a free-standing (111) film of 5 cation layers cut from monoclinic (P21/c) ZrO2, with 4 × (O replaced by 2 F) on each face per 49 Å² cell
functional: r²SCAN+rVV10
remark: not checked against measurements
mean metal–ligand bond distance ⟨d⟩ in metal layer 1 numbered from the surface and averaged over the two faces: 2.099 angstrom
mean metal–ligand bond distance ⟨d⟩ in metal layer 2 numbered from the surface and averaged over the two faces: 2.144 angstrom
mean metal–ligand bond distance ⟨d⟩ in metal layer 3 numbered from the surface and averaged over the two faces: 2.142 angstrom

isolated slab with 8 metal-atom layers built from bulk ferroelectric Pca21 HfO2 in the (010) orientation, polar axis along c, 2 O per surface replaced by 2 F each, per 26 Å² cell
functional: r²SCAN+rVV10
remark: not checked against measurements
mean metal–ligand bond distance ⟨d⟩ in metal layer 1 numbered from the surface and averaged over the two faces: 2.096 angstrom
mean metal–ligand bond distance ⟨d⟩ in metal layer 2 numbered from the surface and averaged over the two faces: 2.129 angstrom
mean metal–ligand bond distance ⟨d⟩ in metal layer 3 numbered from the surface and averaged over the two faces: 2.127 angstrom
mean metal–ligand bond distance ⟨d⟩ in metal layer 4 numbered from the surface and averaged over the two faces: 2.129 angstrom